Calculated properties

At the DFT (PBEsol) level, Hf2AgNi3Al2 (space group P-4m2) (remark: without LO-TO splitting) shows an ω_max(Γ) of 293 1/cm.